Simulation summary

[r²SCAN] amorphous gallium-zinc oxide (5:1 Ga:Zn), Ga atom (bonded to 5 O; 3.19 Å from the defect) at an O vacancy with one H 2.4 Å away (charge -1; as H on metal; the missing O was bonded to 3 Ga; the metals nearest to the vacant site are Ga at 1.5 Å, Ga at 1.7 Å, Ga at 2.1 Å, Ga at 3.1 Å and Zn at 3.4 Å) (remark: such values missed their lab check; a learned potential made the glass; metals trap two of the electrons): gallium-71 quadrupolar coupling C_Q = -14.4 MHz, asymmetry parameter η of the electric field gradient tensor = 0.72
[G0W0@ωB97X-D3(BJ)//ωB97X-D3(BJ)] gaseous Mn(OAc)2, name: bis(acetato)manganese (remark: not checked against measurements): BE of occupied level 7 (levels counted from the highest, degeneracies grouped) = 12.2 eV, BE of occupied level 8 (levels counted from the highest, degeneracies grouped) = 12.7 eV, BE of occupied level 9 (levels counted from the highest, degeneracies grouped) = 12.8 eV, BE of occupied level 10 (levels counted from the highest, degeneracies grouped) = 13.0 eV, BE of occupied level 11 (levels counted from the highest, degeneracies grouped) = 13.9 eV, BE of occupied level 12 (levels counted from the highest, degeneracies grouped) = 14.2 eV
[RPBE at r2SCAN's lattice] wurtzite GaN (P63mc), Ca on Ga's site next to P on N's site, charge 0, C3v symmetry, local vibrational mode: the highest of 2, 2-fold degenerate, in a phonon gap (remark: its lab check passed, but had no case like this): harmonic vibrational frequency = 457 1/cm
[optB88-vdW//rev-vdW-DF2] bond cleavage in SiI2OCH3* to yield CH3O* and SiI2* on the Si-terminated HfSi(210) slab (bulk cell with b < c < a) (remark: the same calculation in rev-vdW-DF2 missed its lab check): activation energy from the adsorbed reactant = 0.63 eV
[rev-vdW-DF2] BN (P63/mmc, No. 194), hexagonal layered structure, (10-10) plane sheared in [-12-10], with the other stresses fully relaxed (remark: the same calculation in r2SCAN+rVV10 missed its lab check; in r2SCAN+rVV10 an instability sets in before the peak): ideal shear strength (ISS) taken as the first peak in true stress = 90.4 GPa
[DLPNO-CCSD(T)/CBS//B3LYP-D4 plus ωB97M-V/SMD solvation] the aqueous cleavage of the Si-P bond of SiF3-PH2 (a cluster model of phosphorus-doped silicon) by OH⁻, 3 further explicit waters, etchant at 1 mol/L, associative path (remark: this method missed its lab check; no saddle was found, so a constrained structure stands in for it): Gibbs energy of activation for TS1 measured from the separated reactants (Si-O formation and H transfer, 25 °C) = 38.4 kJ mol⁻¹
[DD-r2SCAN] monoclinic Ga2O3, vanadium on the Ga site, minimum-energy configuration at every charge state (remark: the supercell may bias an open shell's anisotropy; not checked against measurements): dE_f/dε for biaxial strain in the (001) plane, tension positive, q = 0 = -35 meV/%, ∂E_form/∂ε for [100] uniaxial loading with free lateral relaxation, tensile strain positive, charge 0 = -5 meV/%
[DD-r2SCAN] alpha-quartz GeO2, Mg on the Ge site (Mg(Ge)), total spin moment of 0 μB in the 0 charge state and 1 μB in the -1 charge state, with a metastable structure in the -1 charge state (remark: it has rearranged away from the named sites; one vibration describes it poorly; from an extrapolated curve; such barriers missed their lab check, and real ones can be far lower): classical electron trapping barrier from configuration-coordinate potential energy curves, defect charge 0 before capture = 0.30 eV, nonradiative electron capture barrier in the Marcus approximation, charge state 0 before capture = 0.21 eV, Marcus-theory energy barrier to hole capture, initial charge -1 = 1.56 eV